{"formula": "amorphous phase of InGaZnO4 (270 K/ps quench)", "case": "In atom (bonded to 6 O at 2.10 to 2.56 Å), defect-free, quenched sample 1", "xc": "HSE06 on r²SCAN geometries", "remark": "such values missed their lab check, which had only other elements; a learned potential made the glass", "QCC C_Q for In-115 [MHz]": 180}